DFT results

substitutional Ca on the Mo site in freestanding 2H-MoS$_{2}$ monolayer | r²SCAN+rVV10 (remark: such values missed their lab check) | E(-/2-) - E$_{VBM}$: 1.79 eV | E$_{CBM}$ - E(-/2-): -0.02 eV | (-1/-2) transition level referenced to vacuum: -4.37 eV
B-Nb$_{2}$O$_{5}$, Br-on-O substitution (Br$_{O}$), site 4e (2 × Nb, mean bond length 1.93 Å) | r²SCAN with HSE06 band edges + a polaron self-interaction correction (remark: the host's gap is unsure; this method missed its lab check) | E(+/0) - E$_{VBM}$: 3.73 eV | E$_{CBM}$ - E(+/0): 0.33 eV
quartz (SiO$_{2}$) (P3$_{2}$21), Sn–F defect pair (Sn$_{Si}$–F$_{i}$), energetically preferred configuration in each charge state | DFT (r2SCAN) (remark: not checked against measurements) | E(0/-) - E$_{VBM}$: 0.92 eV | pressure coefficient of ε(0/-1) − E$_{V}$: 38 meV/GPa | pressure dependence of the (0/-1) level depth below E$_{C}$, d(E$_{C}$ − E$_{T}$)/dP: 55 meV/GPa
HfZrO4 (P21), interstitial Co, an ordered alloy | r²SCAN with HSE06 band edges (remark: a lower state may be missing; less sure for a partly filled d or f shell; the host's gap may be too narrow) | E(0/-) - E$_{VBM}$: 4.66 eV | E$_{CBM}$ - E(0/-): 1.05 eV | E(-/3-) - E$_{VBM}$: 4.99 eV | E$_{CBM}$ - E(-/3-): 0.72 eV
ZnInGaO4 (R3m), Ba on In's site | hybrid DFT (HSE06) (remark: the host's gap may be too narrow; not checked against measurements) | E(+/-) - E$_{VBM}$: 0.82 eV | E$_{CBM}$ - E(+/-): 2.24 eV
Si, S–S defect pair (S$_{Si}$–S$_{Si}$), total magnetic moment 1 μB for q = +1 and 0 μB for q = 0 | DD-r²SCAN (remark: depends on the cell's size) | E(+/0) - E$_{VBM}$: 0.98 eV | E$_{CBM}$ - E(+/0): 0.17 eV
anatase TiO$_{2}$, N-on-O substitution (N$_{O}$), total spin moment of 1 μB in the +6 charge state and 0 μB in the +5 charge state, with a metastable structure in the +6 charge state | hybrid DFT (HSE06) (remark: it has rearranged away from the named sites; one charge is never the lowest (negative U); an unsure charge correction; the host itself traps this carrier about as well) | E(6+/5+) - E$_{VBM}$: 0.44 eV | E$_{CBM}$ - E(6+/5+): 3.23 eV
luzonite-type Ga$_{3}$AlAs$_{4}$, Ti-on-Al substitution (Ti$_{Al}$), alloy with ordered site occupancies | DD-RSH-CAM (remark: less sure for a partly filled d or f shell; this method missed its lab check) | E(+/0) - E$_{VBM}$: 0.27 eV | E$_{CBM}$ - E(+/0): 1.62 eV | E(0/-) - E$_{VBM}$: 1.26 eV | E$_{CBM}$ - E(0/-): 0.63 eV